HSE06-D3(BJ)//r2SCAN+rVV10 gives the ligand transfer F* + AlCl(CH3)2 → Cl* + AlF(CH3)2, which hands Cl to a top Ga atom (originally bonded to 3 F and 2 O; already with 1 Cl in place of as many F) on fluorinated β-Ga2O3(010), with 11.6 F per nm² (1.37 nm² cell) (remark: not checked against measurements; the surface is metastable, as it has a lower form) an energy of the deepest minimum found relative to the separated reactants of -2.81 eV. HSE06-D3(BJ)//r2SCAN+rVV10 predicts that the ligand transfer F* + SiBr4 → Br* + SiFBr3, which hands Br to a top Al atom (originally bonded to 6 F) on α-AlF3(01-12) at its sixfold site (1.92 nm² cell) (remark: not checked against measurements) has an energy of the deepest minimum found relative to the separated reactants of -1.32 eV and a ΔEr from the lowest-energy bound state found to the separated products of 1.16 eV.